strontium bismuth oxide SrBi2O6 (space group P63/mcm, hexagonal), (10-11) surface plane, 8.8 Å thick film by PBEsol => mean distance to the nearest neighbour 2.095 Å, distance between the film's outermost nuclei 9.222 Å, shortest distance between two atoms 1.912 Å
lanthanum indium germanide La2InGe (space group Amm2, orthorhombic), (0 1 0) surface plane, 13.9 Å thick film by r2SCAN => mean distance to the nearest neighbour 2.992 Å, distance between the film's outermost nuclei 11.84 Å, shortest distance between two atoms 2.756 Å
cesium potassium chromium bromide Cs2KCrBr6 (space group Fm-3m, cubic), (1 1 0) surface plane, 7.9 Å thick film by HSE06 => mean distance to the nearest neighbour 2.809 Å, distance between the film's outermost nuclei 6.976 Å, shortest distance between two atoms 2.465 Å
manganese tantalum fluoride MnTa2F12 (space group P-1, triclinic), isolated sheet, 2-layer by r2SCAN+rVV10 => mean distance to the nearest neighbour 1.916 Å, height between the outermost atoms 15.89 Å, mean spacing of the layers 8.350 Å
Ag3Sn (space group P63/mmc), (0001) surface, 9.5 Å film by r2SCAN => mean distance to the nearest neighbour 2.926 Å, distance between the film's outermost nuclei 7.279 Å, shortest distance between two atoms 2.911 Å
Sc5CN4 (space group I4/m, tetragonal), (0 0 1) surface plane, 4.5 Å thick film by r2SCAN => mean distance to the nearest neighbour 2.159 Å, distance between the film's outermost nuclei 2.297 Å, shortest distance between two atoms 2.142 Å
intermetallic Ta2MoMn (space group P4/mmm, tetragonal), (1 1 0) surface plane, 11.0 Å thick film by r2SCAN => mean distance to the nearest neighbour 2.625 Å, distance between the film's outermost nuclei 9.011 Å, shortest distance between two atoms 2.506 Å
intermetallic FeCu8 (space group I4/mmm, tetragonal), (1 1 0) surface plane, 10.7 Å thick film by r2SCAN (remark: not the ground state) => mean distance to the nearest neighbour 2.508 Å, distance between the film's outermost nuclei 8.999 Å, shortest distance between two atoms 2.495 Å